| Crystal | Symmetry | Functional | Remark | CaNi₄O₈–CaNi₄S₈ mixing energy (R-3m endmembers as reference) [meV per atom] |
|---|---|---|---|---|
| monoclinic CaNi₄S₄O₄ | C2/m, no. 12 | r²SCAN | doubtful: the cell and its end members may not have kept one structure | 107.4 |